DFT results

crystal & symmetry & theory & result \\
\hline
InPdTe2 & P-3m1 & r2SCAN+rVV10 & cell volume per atom 29.6 Å^3/atom \\
Ni6Ru2Al7Si2 & P-31m & r2SCAN & heat of formation -0.63 eV/atom \\